Relaxed structures from a DFT study of gaseous SbH(NEtMe)2; name: bis(ethylmethylamido)hydridoantimony

They can include metastable forms and fragments. An ion may have rearranged or come apart. Learned potentials proposed many of the starting structures.

The neutral form of SbH(NEtMe)2 (6 C, 17 H, 2 N and 1 Sb atoms, singlet), relaxed in ωB97X-D3(BJ):
26
pbc="F F F"
Sb -1.441 -0.379 1.226
H -2.779 0.54 0.694
C 1.701 2.292 2.104
C 1.182 1.023 1.427
N -0.172 1.155 0.907
C -0.273 1.97 -0.288
H 2.714 2.131 2.506
H 1.036 2.584 2.932
H 1.755 3.136 1.398
H 1.886 0.725 0.621
H 1.195 0.201 2.164
H 0.328 1.568 -1.129
H -1.32 2.029 -0.621
H 0.068 3.004 -0.102
C 0.927 -2.213 -0.904
C -0.514 -2.578 -0.536
N -1.44 -1.456 -0.478
C -1.755 -0.863 -1.762
H 0.982 -1.731 -1.893
H 1.567 -3.11 -0.933
H 1.352 -1.513 -0.166
H -0.903 -3.32 -1.26
H -0.518 -3.08 0.448
H -2.123 -1.64 -2.459
H -0.899 -0.358 -2.251
H -2.555 -0.116 -1.645

The cation of SbH(NEtMe)2 (6 C, 17 H, 2 N and 1 Sb atoms, charge +1, doublet), relaxed in ωB97X-D3(BJ):
26
pbc="F F F"
Sb 0.316 -0.615 1.239
H -0.986 0.423 1.599
C 1.641 2.161 2.39
C 1.793 2.223 0.879
N 1.185 1.112 0.178
C 1.258 1.132 -1.258
H 2.122 3.039 2.843
H 2.131 1.27 2.813
H 0.583 2.176 2.693
H 1.352 3.15 0.465
H 2.86 2.25 0.584
H 2.296 1.317 -1.587
H 0.883 0.187 -1.669
H 0.638 1.966 -1.636
C -2.983 -1.582 -0.474
C -1.714 -0.903 -0.978
N -0.488 -1.408 -0.349
C 0.007 -2.688 -0.854
H -2.956 -2.668 -0.647
H -3.866 -1.182 -0.995
H -3.116 -1.409 0.606
H -1.616 -1.038 -2.07
H -1.776 0.184 -0.805
H 0.28 -2.608 -1.92
H -0.748 -3.484 -0.752
H 0.903 -3.005 -0.298

The anion of SbH(NEtMe)2 (6 C, 17 H, 2 N and 1 Sb atoms, charge -1, doublet), relaxed in ωB97X-D3(BJ):
26
pbc="F F F"
Sb 0.339 -0.269 0.518
H -0.975 0.12 1.555
C 2.785 3.386 0.638
C 1.877 2.341 -0.027
N 0.804 1.872 0.81
C -0.261 2.827 0.939
H 3.612 3.686 -0.032
H 3.216 2.975 1.566
H 2.223 4.297 0.904
H 1.499 2.77 -0.989
H 2.502 1.472 -0.312
H -0.655 3.183 -0.046
H -1.107 2.372 1.482
H 0.032 3.739 1.506
C -0.766 -4.247 -0.999
C -0.487 -2.742 -1.117
N -0.979 -1.961 -0.013
C -2.403 -1.778 -0.049
H -0.327 -4.64 -0.067
H -0.337 -4.805 -1.853
H -1.849 -4.456 -0.974
H 0.61 -2.598 -1.185
H -0.899 -2.387 -2.096
H -2.973 -2.72 0.12
H -2.768 -1.361 -1.022
H -2.709 -1.073 0.742

The neutral form of Sb(NEtMe)2 (6 C, 16 H, 2 N and 1 Sb atoms, doublet), relaxed in ωB97X-D3(BJ):
25
pbc="F F F"
Sb -1.438 -0.377 -1.19
C 0.214 2.844 -0.039
C -0.136 1.565 0.725
N -1.39 0.942 0.329
C -2.588 1.684 0.665
H 0.282 2.639 -1.12
H -0.541 3.63 0.112
H 1.185 3.246 0.296
H -0.175 1.779 1.811
H 0.67 0.827 0.583
H -3.483 1.098 0.399
H -2.631 1.874 1.754
H -2.669 2.664 0.155
C 2.305 -1.898 -1.203
C 0.839 -2.33 -1.263
N -0.029 -1.56 -0.392
C 0.061 -1.851 1.021
H 2.923 -2.504 -1.884
H 2.716 -2.012 -0.188
H 2.403 -0.84 -1.493
H 0.48 -2.227 -2.302
H 0.758 -3.408 -1.015
H -0.686 -1.261 1.572
H 1.053 -1.599 1.441
H -0.124 -2.925 1.224

The cation of Sb(NEtMe)2 (6 C, 16 H, 2 N and 1 Sb atoms, charge +1, singlet), relaxed in ωB97X-D3(BJ):
25
pbc="F F F"
Sb -0.622 1.284 1.018
C 2.816 -0.838 0.253
C 1.963 0.278 -0.342
N 1.274 1.097 0.664
C 2.151 1.967 1.457
H 3.633 -0.441 0.872
H 3.272 -1.427 -0.556
H 2.215 -1.517 0.878
H 1.214 -0.125 -1.036
H 2.596 0.962 -0.934
H 1.558 2.649 2.088
H 2.783 2.575 0.791
H 2.799 1.376 2.122
C -3.339 -0.054 -1.455
C -2.908 -0.154 0.003
N -1.444 -0.251 0.171
C -0.847 -1.496 -0.303
H -2.889 0.827 -1.94
H -3.054 -0.95 -2.026
H -4.434 0.043 -1.515
H -3.365 -1.034 0.487
H -3.265 0.731 0.56
H -1.508 -2.332 -0.025
H -0.725 -1.505 -1.398
H 0.127 -1.664 0.169

The anion of Sb(NEtMe)2 (6 C, 16 H, 2 N and 1 Sb atoms, charge -1, singlet), relaxed in ωB97X-D3(BJ):
25
pbc="F F F"
Sb -1.492 -0.594 -1.691
C -0.707 1.464 1.553
C -1.618 1.733 0.346
N -1.096 1.304 -0.93
C -0.005 2.114 -1.409
H -0.506 0.385 1.64
H 0.263 1.98 1.454
H -1.177 1.809 2.492
H -1.842 2.826 0.314
H -2.578 1.215 0.509
H 0.278 1.79 -2.422
H -0.29 3.191 -1.459
H 0.919 2.068 -0.786
C 2.043 -0.928 -0.03
C 1.181 -1.906 -0.844
N -0.238 -1.84 -0.587
C -0.617 -2.366 0.699
H 3.113 -1.032 -0.287
H 1.941 -1.1 1.054
H 1.734 0.108 -0.236
H 1.342 -1.704 -1.916
H 1.552 -2.94 -0.651
H -1.715 -2.374 0.784
H -0.23 -1.79 1.571
H -0.254 -3.412 0.832
